Computed values

With HSE06 + SOC, we obtain for hole-type charge carriers in aluminium orthovanadate (space group P6<sub>3</sub>mc, no. 186) a Seebeck coefficient S at T = 600 K and doping concentration 1e+18 cm⁻³ of 824 uV/K, a Seebeck coefficient S at T = 600 K and doping concentration 1e+19 cm⁻³ of 625 uV/K, a Seebeck coefficient S at T = 600 K and doping concentration 1e+20 cm⁻³ of 427 uV/K and a Seebeck coefficient S at T = 600 K and doping concentration 1e+21 cm⁻³ of 229 uV/K.
With r²SCAN and HSE06, we obtain for LaCuMnSe<sub>3</sub> (space group P2<sub>1</sub>/m, no. 11) a high-frequency dielectric constant of 7.83, an ionic permittivity of 12.2, a n of 2.80, a double refraction of 0.164, a sub-gap reflectivity R of 0.224 and an electronic polarizability volume of 22.7 Å³ per formula unit.